DFT results

Al5Rh2 [P63/mmc] by r2SCAN => unscreened Drude plasma frequency ħω_p 2.54 eV, smallest principal value of unscreened ħω_p 2.15 eV, lowest plasmon energy 18.90 eV, fraction of incident sunlight absorbed by an opaque specimen 46 %, VLT (10 nm film) 23 %, spectral width of the hyperbolic regime 0.00 eV
Cr(BF4)2 [C2/m] by HSE06 => theoretical electronic band gap 4.3 eV
V2TaTe6 [C2/m] by r2SCAN+rVV10 => magnitude of the spin contribution to the vanadium magnetic moment in the presence of SOC 1.79 μ_B, total ms (with SOC) 3.46 μB per formula unit
Fe3CoCa2Sr2O12 [Pm] by HSE06 => theoretical spin-resolved band gap (one channel) 1.65 eV
Au2NaCs [Pnma] by r2SCAN => atomic volume 32 Å3/atom
PuU2Rb2Te6 [C2/m] by r2SCAN+rVV10 => Vzz(Rb) -2.76 ×10²¹ V/m², ηQ(Rb) 0.13, size of the Rb NMR quadrupolar coupling CQ 8.92 MHz, highest nuclear quadrupole resonance frequency of rubidium 4.47 MHz
Mg6InGa6 [Immm] by r2SCAN => single-crystal elastic constant C11 67.6 GPa, single-crystal elastic constant C12 46.0 GPa, single-crystal elastic constant C13 41.8 GPa, single-crystal elastic constant C22 69.7 GPa, single-crystal elastic constant C23 41.3 GPa, single-crystal elastic constant C33 70.9 GPa
Bi10Te3 [R-3m] by r2SCAN+rVV10 => 6s-projected local density of states at the Fermi level per eV per bismuth atom 0.006, 6p-projected local density of states at the Fermi level per eV per bismuth atom 0.057, 5s-projected local density of states at the Fermi level per eV per tellurium atom 0.010, 5p-projected local density of states at the Fermi level per eV per tellurium atom 0.019
Bi4Ti5 [I4/m] by r2SCAN => total ms (with SOC) 5.69 μB per formula unit
Ba2Cu3AlGe4 [P-4m2] by r2SCAN => mean Ba Bader volume 24.5 Å^3, mean Cu Bader volume 16.3 Å^3, mean Al Bader volume 10.5 Å^3, mean Ge Bader volume 24.0 Å^3
BaPtZnSn2 [P4/nmm] by r2SCAN => ρλ along the worst axis 34.5 ×10⁻¹⁶ Ω m²
MgSn(SO4)3 [R3c] by r2SCAN => Vzz(S) -4.07 ×10²¹ V/m², ηQ(S) 0.45, size of the S NMR quadrupolar coupling CQ 6.83 MHz, highest nuclear quadrupole resonance frequency of sulfur 3.53 MHz
InFe2O4 [C2/m] by r2SCAN+U => Vzz(Fe) 10.1 ×10²¹ V/m², ηQ(Fe) 0.12, Vzz(In) 9.23 ×10²¹ V/m², ηQ(In) 0.01, size of the In NMR quadrupolar coupling CQ 172 MHz, highest nuclear quadrupole resonance frequency of indium 28.7 MHz
Pd4AgO8 [R-3m] by r2SCAN => theoretical energy gap Eg in the insulating spin channel 1.22 eV
CaSr3O4 [Pm-3m] by r2SCAN => Vzz(Sr) -0.054 ×10²¹ V/m², ηQ(Sr) 0.00, size of the Sr NMR quadrupolar coupling CQ 0.399 MHz, highest nuclear quadrupole resonance frequency of strontium 0.067 MHz, Vzz(Ca) 0.00 ×10²¹ V/m²
AgLiK2F6 [Fm-3m] by r2SCAN => average silver spin moment with its induced spin polarisation included 2 μ_B